Simulation summary

H loss from Si$_2$H$_6$* to give SiH$_3$SiH$_2$* and H* on the Si-terminated (112) facet of tetragonal-phase WSi$_2$ already carrying 16.9 F adatoms per nm², in-plane cell area 1.24 nm²; harmonic transition-state theory on rev-vdW-DF2 (remark: this method missed its lab check on clean surfaces' barriers; the layer has a lower arrangement that the search missed; the surface itself rearranges; counts from the reactant's rearranged layer; the top may be too high, as its layer is in a higher form than the reactant's; may include a further rebuilding of the surface); log10 γ (reaction probability per gas-phase collision with the surface, no blocking by the layer, 300 °C): -14.8
SiO2 on Si(110), interstitial H (charge -1; 1.1 Å into the amorphous SiO2 from the interface; nearest its centre are H at 0.0 Å, Si at 1.5 Å and O at 2.4 Å) in a stack; PBEsol on HSE06 geometries (remark: atoms' shifts narrowly missed their lab check; one small model of the interface); initial-state O 1s binding energy shift due to the defect, for a single atom 3.9 Å from the defect centre: -0.17 eV
amorphous InGaO_x (In/Ga = 1/1), Ga atom (bonded to 4 O; 3.23 Å from the defect) at interstitial H (charge -1; as H on metal; nearest metals In at 1.8 Å, Ga at 2.9 Å, Ga at 3.0 Å, Ga at 3.2 Å and Ga at 3.3 Å); DFT-r2SCAN (remark: such values missed their lab check; a learned potential made the glass; usually not the lowest form at this charge); C_Q(⁷¹Ga): -16.7 MHz; electric-field-gradient (EFG) asymmetry η: 0.51
the transition state of the gas-phase ligand exchange SnH2(CH3)2 + BH3 → SnH3(CH3) + BH2CH3, singlet path; ωB97X-D3(BJ); length of the Sn-C bond being cleaved: 2.23 Å; Mayer bond order of the scissile tin–carbon bond: 0.70; length of the B-H bond being cleaved: 1.21 Å; Mayer bond order of the scissile boron–hydrogen bond: 0.83; bond-forming Sn···H distance: 2.31 Å; Sn–H Mayer bond order (forming bond): 0.12
perovskite BaZrO$_3$ with 1 Zn substituting for Zr and 1 O vacancy per 8 formula units, lowest-energy config. found, stress = 0, SG Cm, pseudocubic a ≤ b ≤ c; r2SCAN+rVV10 (remark: not checked against measurements; the cell is polar, so this may be a frozen ferroelectric's response; its symmetry isn't settled; includes local shifts around the defects); polarization estimated from nominal ionic charges: 5.0 μC/cm2
decomposition of adsorbed SiCl$_3$N(C(CH$_3$)(NCH$_3$))(CH$_3$) to adsorbed SiCl$_2$N(C(CH$_3$)(NCH$_3$))(CH$_3$) and adsorbed Cl over the Co/Si-terminated (110) surface of CoSi$_2$; r2SCAN+rVV10//rev-vdW-DF2 (remark: the same calculation in rev-vdW-DF2 missed its lab check; a lower, chelated state may have been missed; the saddle is mainly another motion than the bond's breaking); forward activation barrier from the adsorbed reactant: 0.33 eV
glassy InGaZnO$_4$, Ga atom (neighbours O at 1.86, 1.90, 1.92, 1.97 and 2.19 Å; nearest metal Ga at 2.75 Å; 4.51 Å from the defect) at an O vacancy holding one H (charge 0; as H on metal; the missing O was bonded to 2 Ga and 1 Zn; nearest metals Ga at 1.7 Å, Ga at 1.8 Å, Zn at 2.0 Å, Zn at 3.8 Å and In at 3.8 Å); DFT-r2SCAN (remark: not checked against measurements; a learned potential made the glass; it may ionize in a larger cell; this method's Ga and In couplings were 30 to 70% too small in two measured radicals; the isotropic part lacks core polarization; this form is never the stable one in HSE06); isotropic component of the ⁶⁹Ga hyperfine coupling tensor: 46.0 MHz; principal value of A(⁶⁹Ga) with the smallest magnitude: 44.3 MHz; ⁶⁹Ga hyperfine coupling A$_{yy}$ (intermediate-magnitude principal value): 44.5 MHz; gallium-69 principal hyperfine parameter A of largest magnitude: 49.2 MHz
the reaction MoOCl4* + SiI3* → MoOCl3* + SiClI3* on Si-terminated Mo5Si3(110); rev-vdW-DF2 (remark: this method puts whole depositions too far uphill; a bond is so stretched that an adsorbate may be little more than its pieces); reaction energy with each species adsorbed separately: -0.87 eV
C [Fd-3m], Pd on C's site, charge -1, spin 3/2, about Td symmetry, nucleus: C with 4 C at 1.54 Å, 4.62 Å from the atom with the most spin, mean of 4 alike; r2SCAN on HSE06 geometries; Voronoi spin population of the atom: 0.002 electrons
anatase TiO$_2$, Mg$_\text{Ti}$-Y$_\text{Ti}$ complex, most stable geometry for each charge state; DD-r2SCAN (remark: not checked against measurements); relaxation volume (charge state -1, electron reservoir at the VBM): 20.2 Å³; relaxation volume of the defect with charge -1, electron chemical potential at the CBM: 20.5 Å³; strain derivative of the defect formation energy, dE_f/dε, for biaxial tension in the (001) plane, q = -1, E$_F$ at the VBM: -176 meV/%; rate of change of the formation energy with uniaxial-stress tensile strain along [100], q = -1, Fermi energy at the valence band edge, lowest value over orientations: -87 meV/%; maximum strain derivative of the defect formation energy over orientations, uniaxial tension along [100], charge state -1, Fermi level at the VBM: -54 meV/%
bare Re(0001), ordered monolayer of the carboxylic acid C9H18O2 (R-COOH → RCOO* + ½ H2, R = octyl), 5.08 molecules per nm², 1 per cell; rev-vdW-DF2 (remark: this kind of calculation missed its lab check; such tilts were far too large); chain tilt with respect to the substrate normal: 26 °
α-Ge, Sn$_\text{Ge}$-Li$_\text{i}$ complex, at the measured lattice, charge +1, C2v symmetry, atom: the defect's Li, with 9 Ge and 1 Sn as neighbours; DFT-r2SCAN; Einstein frequency along the stiffest axis (all other atoms fixed): 359 cm-1; second-highest vibrational wavenumber from the single-atom partial Hessian (all other atoms frozen): 351 cm-1; Einstein wavenumber along the softest principal axis (all other atoms fixed): 336 cm-1
w-Al$_{0.67}$Sc$_{0.33}$N(0001) capacitor (Mo(110) electrodes, shorted, V = 0), 8 cation planes thick, ordered alloy with zigzag chains of the rarer cation, bcc Mo strained to fit the film, single domain, with 1/3 O added for each outermost cation at its top interface, polarized away from the top interface; LDA on r2SCAN+rVV10 geometries (remark: not checked against measurements; an interface reacted; includes any change in the interface's reconstruction); uncorrected ΔE$_{ox}$ (stoichiometric → oxidised interface, vs. O$_2$ at 0 K): -3.71 eV per O added
thermal ALD cycle ScBr$_3$ → purge → Al(CH$_3$)$_3$ → purge → H$_2$ → purge for Al$_3$Sc on the Al/Sc-terminated (111) surface of Al$_3$Sc, doses: 10 Pa for 2 s then 100 Pa for 10 s then 100 Pa for 10 s, with 5 s purges; a mean-field microkinetic model on rev-vdW-DF2 (worse than guessing on published processes) (remark: this model missed its lab check; saturation is unsure, as dense layers rebuild the surface; no growth of Al3Sc, with solid C favoured; that may be false, as this functional puts deposition too far uphill; growth may be false, as a reactant would probably just condense); net areal density of Al atoms added per cycle at 100 °C: 0.33 atoms/nm²; net areal density of Sc atoms added per cycle at 100 °C: 0.00 atoms/nm²
bare α-quartz SiO$_2$(0001), closed by siloxane bridges, surface Si atom (bonded to 4 O, and to O of the adsorbate; 0.3 Å below the adsorbate-free surface's top heavy atom) beside intact adsorbed AlMe2(OiPr), surface coverage 0.70 nm⁻²; r2SCAN on r2SCAN+rVV10 geometries; ground-state partial charge on Si from Bader analysis: 3.24 e; Bader charge of Si with the core hole (hole charge included): 3.44 e
an O vacancy with 2 N in place of 2 O beside it near the interface of amorphous Al2O3 on amorphous InGa3Zn2O8, 0.3 Å into the amorphous InGa3Zn2O8 from interface 1; TASK (remark: one site in one model; involves a charge at which two N have bonded as N2 or its anion; the defect moves or rebonds away from this site; includes a wider rearrangement of the stack; an unsure charge correction; the same calculation in HSE06 missed its lab check); thermodynamic transition level ε(+6/+3) relative to the valence band maximum of amorphous InGa$_3$Zn$_2$O$_8$: 1.21 eV
Si(001)-(2×1), bare except at the reaction site, reaction SiH2Cl* → SiH2* + Cl* (decomposition of an adsorbed fragment; the group's Cl moves to a surface Si atom that is three or more bonds from its site, and its Si atom bonds to a surface Si atom that is two bonds from its site) at the two atoms of one dimer (Si-SiH2Cl and Ge-Cl), A = 2.36 nm² per surface cell; transition-state theory on HSE06-D3(BJ)//r2SCAN+rVV10 (remark: r2SCAN+rVV10 missed its lab check on barriers; a state with two lone dangling bonds may have a lower, spin-polarized form; the reference surface relaxed to a lower form); common logarithm of the reaction rate constant over the barrier (s⁻¹) at T = 400 °C: 7.7; common logarithm of the reaction rate constant over the barrier (s⁻¹) at T = 600 °C: 8.6
4H-SiC [P63mc], P on Si's site next to interstitial C, in its lowest form at each charge; DFT-HSE06 (remark: the spin is unsure; not checked against measurements); change in defect formation energy at -1.5% volumetric strain under hydrostatic deformation, charge state +1, Fermi level at the VBM: 230 meV; change in defect formation energy at +1.5% volumetric strain under hydrostatic deformation, charge state +1, Fermi level at the VBM: -223 meV; ΔE$_{form}$ (+2% biaxial strain, (001) plane, q = +1, E$_F$ at VBM): -407 meV; ΔE$_{form}$ (-1% strain, uniaxial stress ∥ [100], q = +1, E$_F$ at VBM, most stable orientation): 77 meV; ΔE$_{form}$ (+1% strain, uniaxial stress ∥ [100], q = +1, E$_F$ at VBM, most stable orientation): -107 meV
C-type Sc$_2$O$_3$, K$_\text{Sc}$ defect, lattice site of multiplicity 8 and Wyckoff letter a, bonded to 6 O, bond lengths averaging 2.12 Å; r2SCAN with HSE06 band edges + a polaron self-interaction correction (remark: the host's gap may be too narrow); trap level E$_t$ − E$_v$ (-/2-): 1.38 eV; trap depth E$_c$ − E$_t$ (-/2-): 4.31 eV
amorphous InZnO_x (In/Zn = 1/2), O atom (bonded to 1 In and 3 Zn; 3.66 Å from the defect) at an O vacancy (charge +2; the missing O was bonded to 2 In and 2 Zn; nearest metals Zn at 2.2 Å, In at 2.5 Å, Zn at 2.6 Å, In at 2.6 Å and Zn at 3.3 Å); DFT-r2SCAN (remark: such values missed their lab check; a learned potential made the glass); ¹⁷O QCC (C_Q): 1.96 MHz; electric-field-gradient (EFG) asymmetry η: 0.19
otherwise H-terminated Si(111), band of the Si-Si stretch of SiH bonded to two Cl and Si (mixed with the motion of the slab's own bonds; symmetric Si-Cl stretch of Cl bonded to Si; one mode per cell) at the reacting site after the step SiHCl3(g) → SiHCl2* + Cl* (at two neighbouring top atoms (bare Si and bare Si)), in-plane cell area of 1.2 nm²; DFT-PBEsol (remark: the product may have lower forms); d$_{avg}$ of the bonds involved in the stretching mode: 2.350 Å
the reaction Ir(CH2CHCH2)(CO)3* → Ir(CH2CHCH2)(CO)2* + CO* on Ir(111) precovered with 3.1 CH2CHCH2 per nm², 1.61 nm² cell; optB88-vdW//rev-vdW-DF2 (remark: the same calculation in rev-vdW-DF2 missed its lab check on clean surfaces' barriers; a bond is so stretched that an adsorbate may be little more than its pieces; a ligand is bound by another atom than usual); forward activation barrier from the adsorbed reactant: 0.15 eV
HfZrO4 [Pc], Al on Hf's site next to Ta on Hf's site, polar orthorhombic phase, Hf and Zr in alternate (001) planes, charge -1, spin 1/2, about C1 symmetry, nucleus: Zr with 7 O at 2.08 to 2.29 Å, 3.39 Å from the atom with the most spin; DFT-HSE06; Voronoi spin population of the atom: 0.010 electrons; N$_s$↑ − N$_s$↓ in the atom's PAW sphere: 0.002 electrons; d-orbital spin population in the atom's PAW sphere: 0.008 electrons
amorphous GaZnO_x (Ga/Zn = 2/1), O atom (bonded to 2 Ga and 1 Zn; 3.68 Å from the defect) at an O vacancy (charge +2; the missing O was bonded to 3 Ga; nearest metals Ga at 2.1 Å, Ga at 2.1 Å, Ga at 2.6 Å, Ga at 2.8 Å and Zn at 2.9 Å); DFT-r2SCAN (remark: not checked against measurements; a learned potential made the glass; without the cell's charged background, about 0.2 eV higher per unit of positive charge; with the core hole its sign may differ); O 1s BE shift (initial state only) vs. mean O BE of the defect-free film: -0.16 eV; O 1s binding energy shift without final-state effects, relative to the same atom in the absence of the defect: -0.20 eV